First-principles data

- the reaction Al(CH3)3* → Al(CH3)2* + CH3* on Al-terminated RuAl(100) precovered with 1.9 dmbd per nm², 1.61 nm² cell, dmbd: 2,3-dimethylbutadiene: rev-vdW-DF2 Al–C distance in the transition state, breaking bond 3.60 Å, absolute value of the transition-state imaginary frequency, frozen slab 182 cm-1, net adsorbate charge at the transition state from Bader analysis -0.40 e, ZPE difference between transition state and initial state -0.06 eV
- bond-breaking step Al(C$_2$H$_5$)$_3$* → Al(C$_2$H$_5$)$_2$* + C$_2$H$_5$* on η2-CuAl(001) (b < c < a) terminated in Al/Cu: rev-vdW-DF2 (remark: the saddle has no imaginary mode on a rigid slab) Al–C distance in the transition state, breaking bond 2.71 Å, net adsorbate charge at the transition state from Bader analysis -0.36 e, ZPE difference between transition state and initial state 0.00 eV
- dissociation of adsorbed Al(CH$_3$)$_2$Cl into adsorbed Al(CH$_3$)Cl and CH$_3$ on the Al/Rh-terminated RhAl(110) surface bearing 11.9 F atoms per nm², 1.01 nm² cell: rev-vdW-DF2 (remark: the layer has a lower arrangement that the search missed; the saddle has no imaginary mode on a rigid slab; the surface itself rearranges; the layer rearranges into a higher form than its reference, and a lower one may exist; may include a further rebuilding of the surface) Al–C distance in the transition state, breaking bond 2.40 Å, net adsorbate charge at the transition state from Bader analysis 0.77 e, ZPE difference between transition state and initial state 0.00 eV
- reaction Al(C2H5)(Cp)* → Al(Cp)* + C2H5* on Al/Cu-terminated θ-CuAl2(101): rev-vdW-DF2 Al–C distance in the transition state, breaking bond 2.16 Å, absolute value of the transition-state imaginary frequency, frozen slab 55 cm-1, net adsorbate charge at the transition state from Bader analysis 0.20 e, ZPE difference between transition state and initial state -0.02 eV
- the reaction Al(CH3)3Cl* → Al(CH3)2Cl* + CH3* on Al-terminated NiAl(100): rev-vdW-DF2 Al–C distance in the transition state, breaking bond 2.36 Å, absolute value of the transition-state imaginary frequency, frozen slab 35 cm-1, net adsorbate charge at the transition state from Bader analysis -1.21 e, ZPE difference between transition state and initial state -0.01 eV
- elementary step Al(C$_2$H$_5$)F* → AlF* + C$_2$H$_5$* on the Al-terminated D0₂₃-ZrAl$_3$(110) slab: rev-vdW-DF2 Al–C distance in the transition state, breaking bond 2.53 Å, absolute value of the transition-state imaginary frequency, frozen slab 65 cm-1, net adsorbate charge at the transition state from Bader analysis -0.80 e, ZPE difference between transition state and initial state -0.03 eV
- Al(CH$_3$CH(CH$_2$)CH$_3$)(CH$_2$CHCH$_2$)* → Al(CH$_3$CH(CH$_2$)CH$_3$)* + CH$_2$CHCH$_2$* on the Al-terminated Ni$_2$Al$_3$(10$\bar{1}$1) surface: rev-vdW-DF2 (remark: the saddle has no imaginary mode on a rigid slab; the barrier may be too low, as DFT didn't follow the whole path) Al–C distance in the transition state, breaking bond 2.88 Å, net adsorbate charge at the transition state from Bader analysis -1.75 e, ZPE difference between transition state and initial state 0.01 eV